tin(II) oxide [Pmn2₁] by vdW-DF → total-energy difference E − E_Cmc21 -25.03 meV atom⁻¹